Calculated properties

Within r²SCAN+rVV10 with HSE06 band edges, fluorite-structured BaF₂(111) covered by Pd(111) is found to have an electron injection barrier of 4.12 eV.

the orthorhombic GeAsSe(001)/tetragonal CaMoO₄(001) interface was studied in r²SCAN+rVV10, where its work of separation equals 0.33 J m-2, its smallest cross-interface atomic separation equals 3.06 angstrom and its dipole-induced potential shift at the interface equals -0.21 eV.

the Au₂Ga–ZnO(101̄0) interface was studied in r²SCAN with HSE06 band edges (remark: this method failed its lab check), where its electron injection barrier equals -0.06 eV and its hole injection barrier equals 2.56 eV.

the hexagonal ZnS(101̄0) [4H polytype]/rock-salt LiF(100) interface was studied in r²SCAN+rVV10, where its work of separation equals 0.33 J m-2, its smallest cross-interface atomic separation equals 2.10 angstrom and its dipole-induced potential shift at the interface equals 1.26 eV.

the tetragonal ZrO₂(101)/rhombohedral Bi₂Se₃(0001) interface was studied in r²SCAN+rVV10, where its work of separation equals 0.30 J m-2, its smallest cross-interface atomic separation equals 3.10 angstrom and its dipole-induced potential shift at the interface equals 0.14 eV.

Within r²SCAN with HSE06 band edges, the Er₅Si₃–ZnO(0001) interface (remark: this method failed its lab check; 4f levels left out) is found to have an electron injection barrier of -0.21 eV and a hole injection barrier of 2.71 eV.

Within r²SCAN with HSE06 band edges, crystalline Mo3ZrC4 on amorphous HfSiO4 (remark: a learned potential made the glass; doubtful) is found to have a hole injection barrier of 4.214 eV.

Within r²SCAN+rVV10, the monoclinic Bi₂O₃(010)/hexagonal InGaO₃(0001) interface is found to have a work of separation of 0.98 J m-2, a smallest cross-interface atomic separation of 1.80 angstrom and a dipole-induced potential shift at the interface of -0.30 eV.

Within r²SCAN+rVV10 with HSE06 band edges, tetragonal CaO₂(001) grown on rhombohedral Ga₂O₃(011̄2) is found to have an Ev(CaO₂) - Ev(Ga₂O₃) of 1.42 eV and an Ec(CaO₂) - Ec(Ga₂O₃) of 1.90 eV.

crystalline NbC on amorphous ZrO2 was studied in r²SCAN (remark: a learned potential made the glass), where its vacuum WF of the gate electrode with the dielectric removed equals 3.621 eV and its unrelaxed W_sep equals 1.992 J m-2.

the TiS–AlN(101̄0) interface was studied in r²SCAN with HSE06 band edges (remark: this method failed its lab check), where its electron injection barrier equals 2.68 eV and its hole injection barrier equals 2.92 eV.

the cubic Bi₄Si₃O₁₂(110)/ferroelectric orthorhombic ZrO₂(110) interface was studied in r²SCAN+rVV10, where its work of separation equals 1.65 J m-2, its smallest cross-interface atomic separation equals 2.03 angstrom and its dipole-induced potential shift at the interface equals 1.72 eV.

O as an interstitial at the interface of PtSi(110) on Si(111) (1.3×10¹⁴ per cm²) was studied in HSE (remark: another sort of site lies lower; a lone dopant may differ; an idealized interface; the same calculation in r2SCAN failed its lab check), where its segregation energy from bulk Si equals -1.02 eV, its interface segregation energy with respect to a bulk-like site in PtSi equals -3.18 eV, its E(impurity in PtSi) − E(impurity in Si) equals 2.16 eV and its n-SBH shift relative to the undoped interface equals -0.08 eV.

Within r²SCAN with hybrid band edges, the Al₀.₉Mg₀.₁O₀.₈₈N₀.₃₈/GaN interface (remark: a learned potential made the glass; this method failed a lab check: barrier for electrons) is found to have a conduction band discontinuity (Al₀.₉Mg₀.₁O₀.₈₈N₀.₃₈ relative to GaN) of 2.047 eV.

Within r²SCAN, Mo2S3 on Ga2AsSb(001) is found to have an interface energy per unit area of 0.27 J m-2.

Within r²SCAN+rVV10 with HSE06 band edges, the fcc Pd(111)/tetragonal NbO₂(101) interface (remark: this method failed a lab check: a barrier's change between two metals on one substrate) is found to have an electron injection barrier of 0.34 eV and a hole injection barrier of 1.18 eV.

the chalcopyrite CuInTe₂(103)/tetragonal CuGaTe₂(103) interface, fit 2 was studied in r²SCAN+rVV10, where its work of separation equals 1.28 J m-2, its min. cross-interface atomic distance equals 2.55 angstrom and its dipole-induced energy shift at the interface equals -0.26 eV.

cubic ZnSe(110) grown on tetragonal Ga₂AsP(100) [zincblende (110)], fit 3 was studied in HSE (remark: this method missed its lab check), where its Ev(ZnSe) - Ev(Ga₂AsP) equals -0.86 eV and its Ec(ZnSe) - Ec(Ga₂AsP) equals -0.28 eV.

the Hf₀.₉Zr₀.₁O₂/GaN interface was studied in r²SCAN (remark: a learned potential made the glass), where its density of the dielectric equals 8.398 g/cm^3 and its optical dielectric constant of the insulator equals 4.052.

Within r²SCAN+rVV10, K(110) on NaF(001) (rock salt structure) is found to have an interface distance d_int of 2.89 angstrom.

cubic AlP(110) grown on tetragonal ZnGeP₂(110) was studied in r²SCAN+rVV10 (remark: not checked against measurements), where its Ev(AlP) - Ev(ZnGeP₂) equals -0.66 eV and its Ec(AlP) - Ec(ZnGeP₂) equals -0.17 eV.

Ho on AlSb(110) was studied in r²SCAN with HSE06 band edges (remark: this method failed a lab check: a barrier's change between two contacts on one III–V crystal; this method failed a lab check: a barrier's change between two nitrides or other such compounds on Si or Ge; 4f levels left out), where its electron injection barrier equals 0.70 eV and its hole injection barrier equals 0.87 eV.

Fm-3m LaMg3(100) on Fd-3m ScNi2(100) was studied in r²SCAN+rVV10, where its work of separation equals 2.52 J m-2, its smallest cross-interface atomic separation equals 2.42 angstrom and its junction contact potential equals -1.18 eV.

Within dielectric-dependent PBE0, amorphous Si0.7Ca0.3O1.7 on 4H-SiC (remark: a learned potential made the glass) is found to have a calculated Eg,ins of 8.223 eV.

tetragonal CuAlS₂(110) grown on cubic SrSe(100) was studied in r²SCAN+rVV10 with HSE06 band edges, where its Ev(CuAlS₂) - Ev(SrSe) equals 0.20 eV and its Ec(CuAlS₂) - Ec(SrSe) equals 0.39 eV.

orthorhombic ZnSb(010) grown on hexagonal Ba₄Ta₂O₉(101̄0) was studied in r²SCAN+rVV10 with HSE06 band edges, where its Ev(ZnSb) - Ev(Ba₄Ta₂O₉) equals 1.77 eV and its Ec(ZnSb) - Ec(Ba₄Ta₂O₉) equals -3.16 eV.

crystalline Mo₃Ta on HfO₂, with 2 O/nm² at the interface was studied in r²SCAN (remark: a learned potential made the glass), where its vacuum WF of the gate electrode with the dielectric removed equals 4.825 eV and its unrelaxed W_sep equals 2.827 J m-2.

the bcc K(100)/monoclinic YTaO₄(001) interface was studied in r²SCAN+rVV10, where its smallest cross-interface atomic separation equals 2.66 angstrom and its dipole-induced potential shift at the interface equals -1.12 eV.

Within r²SCAN+rVV10, the hexagonal GaN(112̄0)/cubic FeS₂(100) interface is found to have a work of separation of 2.32 J m-2, a smallest cross-interface atomic separation of 2.20 angstrom and a dipole-induced potential shift at the interface of 0.14 eV.

Cmce Ta3I7(110) on C2/m As2Te3(100) was studied in r²SCAN+rVV10, where its work of separation equals 0.18 J m-2, its smallest cross-interface atomic separation equals 3.43 angstrom and its dipole-induced potential shift at the interface equals -0.14 eV.

Within r²SCAN+rVV10, P-6m2 GaSe(0001) on P42/mnm SnO2(100) is found to have a work of separation of 0.32 J m-2, a smallest cross-interface atomic separation of 3.09 angstrom and a dipole-induced potential shift at the interface of -0.82 eV.

Within r²SCAN+rVV10, Fm-3m LaP(100) on Imma Zn2SnO4(001) [spinel (100)] is found to have a work of separation of 1.68 J m-2 and a smallest cross-interface atomic separation of 2.27 angstrom.